Calculated properties

hydroxylated α-cristobalite SiO$_2$(101) (single silanols, 4.9 OH/nm²), band of the Si-O stretch of OH bonded to Hf and Si (one mode per cell) at the reacting site after the step Ge-O-H* + Hf(NMe2)4 → Ge-O-Hf(NMe2)3* + HNMe2 (earlier: GeCl4 binds at O-H and loses Cl as HCl, then H2O replaces the grafted group's Cl with OH, releasing HCl (three times)), 1.6 nm² cell / r²SCAN+rVV10 (remark: not checked against measurements; the product may have lower forms) / IR intensity per cell with the field normal to the surface 120 km/mol